{"formula": "tetragonal NiPdO₂", "sg": "I4₁22", "xc": "LDA", "remark": "doubtful: it includes the strain energy of another functional's geometry", "energy of mixing from PdO and NiO in the P42/mmc structure [meV/atom]": 23.35}